First-principles data

| compound | space group | functional | remark | bulk modulus [GPa] |
|---|---|---|---|---|
| MgZrPd2 | #194 | PET-OMAD-S (machine-learned potential) | - | 125 |
| Hf2TaPtS8 | #156 | r²SCAN+rVV10 | - | 43 |
| Mg2SiSe4 | #227 | PET-OMat-S (machine-learned potential) | - | 59 |
| MoMnIrGe | #216 | PBEsol | doubtful | 248 |
| CoPd2 | #139 | r2SCAN | - | 171 |
| InGa3Al4Se8 | #156 | MACE-MPA-0+D3(BJ) (machine-learned potential) | - | 34 |
| Cs2PtAs2 | #63 | r2SCAN | - | 19 |
| Al2GaN2As | #107 | PET-OMAD-S (machine-learned potential) | - | 124 |